the reaction AlH(N(CH3)2)* → Al(N(CH3)2)* + H* on Mo(110) by r2SCAN+rVV10//rev-vdW-DF2 (remark: the same calculation in rev-vdW-DF2 missed its lab check; a bond is so stretched that an adsorbate may be little more than its pieces) -> reaction barrier measured from the adsorbed reactant 0.02 eV
aqueous [Cu(NCS)(H₂O)₅]⁺ ion, octahedral, doublet, ligand bound by 1 N; ligand, in any protonation state: thiocyanate by ωB97M-V/SMD//B3LYP-D4 with no outer waters -> Wiberg bond order between copper and the coordinating nitrogen of the ligand 0.29, Cu–Ow Wiberg bond index (min) 0.07, max Wiberg BO for Cu–aqua bonds 0.17
amorphous In-Ga-Zn-O (In:Ga:Zn = 1:1:4), Zn atom (bonded to 4 O at 1.93 to 2.14 Å), defect-free, quenched sample 1 by LAK on r2SCAN geometries (remark: such values missed their lab check; a learned potential made the glass) -> zinc-67 quadrupolar coupling C_Q 34.0 MHz
clean α-Al₂O₃(0001), Hf atom (in C9H24HfN3; bonded to 3 N, and to 3 O of the surface) of the adsorbed product of the step Hf(NEtMe)4 → Hf(NEtMe)3* + NEtMe*, coverage 0.73 per nm² by r2SCAN ΔSCF on r2SCAN+rVV10 geometries (remark: its lab check passed, but had no case like this; its calibration, in a metal, may not carry over; the product may have lower forms; less sure, as electrons probably drifted into a level that the hole pulls down; less sure for a transition metal in a compound) -> Hf 4f7/2 core-level binding energy (CLBE, from the surface's pre-adsorption vacuum level, aligned to one measured peak) 21.65 eV
amorphous In-Ga-Zn-O (In:Ga:Zn = 3:1:2), O atom (of a hydroxyl; neighbours In at 2.16 Å (which has 6 O), In at 2.17 Å (6 O), Zn at 2.25 Å (5 O); H at 0.981 Å; 0.98 Å from the defect) at interstitial H (charge -1; as a hydroxyl; nearest metals Zn at 2.2 Å, In at 2.5 Å, In at 2.7 Å, Ga at 3.3 Å and Ga at 3.3 Å) by r2SCAN ΔSCF (remark: a learned potential made the glass; the structure isn't a minimum in HSE06; it may ionize in a larger cell; metals trap two of the electrons, and in HSE06 such forms are almost never as stable as charge +1; includes a lasting rearrangement of the glass; without the cell's charged background, about 0.2 eV higher per unit of positive charge) -> ΔEB(O 1s) with respect to the pristine-film O average 1.65 eV
adlayer of MeCp on Al/Sc-terminated Al3Sc(111), 2.03 nm² cell by rev-vdW-DF2 (remark: the surface itself rearranges) -> Φ at 3.9 adsorbates per nm² 3.75 eV, average net Bader charge on each adsorbate at 3.9 nm^-2 -0.69 e
Rh(111) (clean surface), C atom (bonded to 3 H and N; one of 2 alike) of intact adsorbed SiMe3(NMe2), coverage 1.01 per nm² by r2SCAN ΔSCF on r2SCAN+rVV10 geometries (remark: its lab check passed, but had no case like this) -> BE(C 1s) relative to the Fermi edge with single-line experimental calibration 285.41 eV
aqueous conversion of [Cu(C2H8N2)2(H2O)2]²⁺ (octahedral, doublet, ligand bound by 4 amine N) to [Cu(C2H8N2)2(H2O)]²⁺ (square pyramidal, doublet, ligand bound by 4 amine N), balanced by liquid water; ligand, in any protonation state: ethylenediamine by r2SCAN-D4/SMD//B3LYP-D4 with no outer waters (remark: not checked against measurements) -> standard Gibbs energy change at 25 °C -4.6 kJ mol⁻¹
amorphous ternary oxide containing indium and zinc in a mole ratio of 1 to 3, In atom (bonded to 6 O; to 5 O without the defect; 2.48 Å from the defect) at interstitial H (charge +1; as a hydroxyl; nearest metals Zn at 2.3 Å, In at 2.5 Å, Zn at 2.7 Å, Zn at 2.7 Å and Zn at 2.8 Å) by LAK on r2SCAN geometries (remark: such values missed their lab check, which had only other elements; a learned potential made the glass; includes a lasting rearrangement of the glass) -> ¹¹⁵In NQCC (C_Q) -252 MHz
atomic H adsorbed on Si(100)-(2×1), with one F on each dimer atom, coverage 0.85 per nm² by ωB97M-V//r2SCAN+rVV10 (remark: not checked against measurements; a bond of the surface opens) -> adsorbate binding energy Eb (more negative = stronger binding) -1.41 eV, Ead referenced to 0.5 H₂ 0.95 eV
gas-phase dissociation InMe(NHMe) → In(NHMe) + CH3 by ωB97M-V//ωB97X-D3(BJ) (remark: not checked against measurements) -> BDE(0 K) 0.85 eV
gaseous ScCp2(SiH3) by PBE0-D3(BJ) -> magnitude of the dipole moment 4.33 D, highest occupied molecular orbital eigenvalue, ε_HOMO -5.90 eV, calculated frontier orbital energy gap 4.16 eV, E_ZPE 504.0 kJ mol⁻¹, standard-state entropy at 298 K 485 J/(mol K), strongest infrared absorption peak, harmonic wavenumber 2103 cm⁻¹
silanol-terminated alpha-cristobalite SiO₂ (101) surface, 4.9 OH nm⁻², all single silanols, etch step (*O)2Si(OH)2 + H2O(g) + H2O(g) → (*O)Si(OH)3 + *OH + H2O(g) (H2O breaking the Si-O back bond, with a second H2O as the proton's relay; once the site has reacted with 1 H2O), 1.63 nm² cell by rev-vdW-DF2//r2SCAN+rVV10 (remark: r2SCAN+rVV10 missed its lab check on barriers; a higher saddle may lie on the way) -> reaction barrier with respect to the adsorbed reactant 1.26 eV, ΔETS (relative to the separated reactants) -0.10 eV, reverse barrier height referenced to the adsorbed products 0.68 eV
protolysis reaction MoCl₄(g) + CH₃CH(CH₃)OH(g) → Mo(CH₃CH(CH₃)O)Cl₃(g) + HCl(g) by ωB97X-D3(BJ) -> interatomic distance R(Mo-O) of the newly created bond in the first product 1.83 Å, MBO(Mo–O) for the new bond in the first product 1.07, q_Mo (Hirshfeld, product 1) 0.66 e, newly formed H–Cl bond distance in product 2 1.28 Å, H–Cl Mayer bond order in the second product (new bond) 0.99
the sublimation 1/2 Al2(C7H17N2)2H4(s) → AlC7H19N2(g) (C7H17N2 has SMILES CN(C)CC(C)(C)C[NH-]), molecular crystal, space group P21/c, 2 formula units per primitive cell, hypothetical packing copied from the Ga analogue by r2SCAN+rVV10//rev-vdW-DF2 (remark: the same calculation in rev-vdW-DF2 missed its lab check on differences between like compounds) -> sublimation energy excluding zero-point and thermal contributions 121.1 kJ mol⁻¹, heat of sublimation at 298 K (approximated as static energy − 2RT) 116.1 kJ mol⁻¹
gaseous NbEtCl4⁻, doublet, anion of: tetrachloro(ethyl)niobium by ωB97X-D3(BJ) -> θ_max(Cl–Nb–Cl) 175 °
Al adatom on Al/Cu-terminated θ-CuAl2(101), top atoms shifted to the lowest form found in the cut's own cell by DFT-r2SCAN (remark: not checked against measurements; this form of the face wouldn't be stable in equilibrium; the path runs obliquely to this direction) -> Vineyard pre-exponential factor of the jump rate across [-1-11] 75 THz, ν_imag at the saddle point (magnitude), across [-1-11] 1.8 THz
CoCl₂_ads + Si(CH₃)₃_ads → CoCl_ads + SiCl(CH₃)₃_ads over Co(0001) by RPBE//rev-vdW-DF2 (remark: the saddle is only one stage's, and another may be higher; DFT didn't follow the whole path) -> ETS − EIS, with the reactants adsorbed separately as the initial state 1.43 eV
amorphous TiO2 with 4.1 OH per nm², HfCl4 adsorbed on a full inhibitor layer of aniline (bound by aniline + OH* → C6H6N* + H2O; 2.7 per nm²), less one molecule per cell,, 1.46 nm² cell by rev-vdW-DF2//r2SCAN+rVV10 (remark: not checked against measurements; one patch of a glass that a learned potential made) -> molecular adsorption energy (negative if bound) -2.06 eV
gaseous HfCl2I⁻, singlet, anion of: dichloroiodohafnium by ωB97X-D3(BJ) -> centre-to-ligand Hf–Cl distance 2.376 Å, r(Hf-I) 2.727 Å, θ_Cl-Hf-Cl 116 °, smallest chlorine–hafnium–iodine angle 121 °, widest Cl–Hf–I angle 123 °
tetragonal (P42/nmc) Hf0.5Zr0.5O2 with Ca on 6.25% of the cation sites and W on 6.25% of the cation sites, stress-free, one quasi-random Hf14Zr14Ca2W2O64 cell by HSE06 on r2SCAN+rVV10 geometries (remark: not checked against measurements; the tetragonal cell is distorted, and is tetragonal only on average) -> calculated band gap Eg (counting any defect levels) 4.30 eV
Pca2₁ HfO₂ with Sc on 3.12% and Nb on 3.12% of the cation sites, stress-free, one quasi-random Hf30ScNbO64 cell by HSE06 on r2SCAN+rVV10 geometries (remark: not checked against measurements) -> calculated band gap Eg (counting any defect levels) 4.63 eV
amorphous InGaZnO4, O atom (bonded to 2 In and 1 Zn; 3.34 Å from the defect) at an O vacancy (charge 0; the missing O was bonded to 2 In and 2 Zn; nearest metals In at 1.4 Å, Zn at 1.8 Å, In at 2.4 Å, Zn at 2.8 Å and In at 3.8 Å) by DFT-r2SCAN (remark: not checked against measurements; a learned potential made the glass; with the core hole its sign may differ) -> initial-state oxygen 1s core-electron binding energy minus its mean value in the film without defects -0.29 eV, initial-state oxygen 1s core-electron binding energy minus that of the same atom without the defect 0.21 eV
wurtzite GaN [P63mc], Ge on Ga's site by r2SCAN with HSE06 band edges (remark: this method missed its lab check) -> highest thermodynamically stable charge state 1 e, lowest stable charge state 0.00 e